Computed values

| compound | space group | theory | result |
|---|---|---|---|
| RbLiAcCl₅ | No. 15 | r²SCAN+rVV10 | mean energy of the filled chlorine 3p states measured from the valence band edge -0.75 eV |
| Rb₂AuTaSe₄ | No. 70 | r²SCAN+rVV10 | mean energy of the filled selenium 4p states measured from the valence band edge -2.25 eV |